When the gas-phase reaction Al(hfac)I2 → Al(hfac)I + I (hfac: hexafluoroacetylacetonate) is calculated with PBE0-D3(BJ) (remark: not checked against measurements), the reaction enthalpy at 298 K is 277.1 kJ/mol and the reaction entropy at 298 K and 1 bar is 133 J/(mol K).